DFT results

[rev-vdW-DF2] bare Co(0001), ordered monolayer of the alkyne C12H5F17 (R-C≡CH → RCC* + ½ H2, R = 1H,1H,2H,2H-perfluorodecyl), 3.81 molecules per nm², 2 per cell (remark: not checked against measurements; uncertain by about 0.2 μB): m_spin(coated FM slab) − m_spin(uncoated FM slab) = -1.7 μB per molecule
[BEEF-vdW on rev-vdW-DF2 geometries] adsorbate-free Ni(111) surface, ordered monolayer of the phosphonic acid C12H24F3O3P (R-PO(OH)2 → RPO3H* + ½ H2, R = 12,12,12-trifluorododecyl), coverage 4.81 molecules nm⁻², 1 per surface cell (remark: not checked against measurements; uncertain by about 0.2 μB): m_spin(coated FM slab) − m_spin(uncoated FM slab) = 0.2 μB per molecule